[r²SCAN with half a core hole] amorphous InGaZnO4 (cooled at 3 K/ps), O atom (neighbours Ga at 1.84 Å (which has 4 O), Zn at 1.94 Å (4 O), In at 2.14 Å (6 O); 3.08 Å from the defect) at an O vacancy (charge +2; the missing O was bonded to 1 Ga and 2 Zn; nearest metals Ga at 2.0 Å, Zn at 2.1 Å, Zn at 2.7 Å, Ga at 3.1 Å and Ga at 3.1 Å) (remark: such values missed their lab check; a learned potential made the glass; the structure isn't a minimum in HSE06; includes a lasting rearrangement of the glass): shift of the onset of the O K-edge absorption (relative to the same atom without the defect) = -0.36 eV, shift of the centroid of the O K-edge absorption (relative to the same atom without the defect) = -0.10 eV